Simulation summary

Within ωB97M-V/SMD//B3LYP-D4 with no outer waters, [Ge(H2PO4)(H2O)3]+ in water (seesaw, singlet, ligand bound by 1 phosphoryl O, protonated at phosphoryl O ×2; ligand, in any protonation state: phosphate) is found to have a Wiberg bond order from Ge to the ligand's phosphoryl O of 0.65, a minimum germanium–water Wiberg bond index of 0.14 and a largest Ge–water Wiberg bond order of 0.48.